Computed values

Compound, Space group, System, Theory, Remark, Result
D022 NbPd3, "I4/mmm, #139", "Ca atom occupying a Nb lattice site, 1 in 9", r²SCAN+SOC, -, D(E) averaged from about 0.4 eV below to about 0.4 eV above EF 0.453 states/eV per atom
UAs, Pm-3m, "(110) surface, 9.8 Å film", r2SCAN, doubtful: it includes the strain energy of another functional's geometry, γ_surf 0.90 J m-2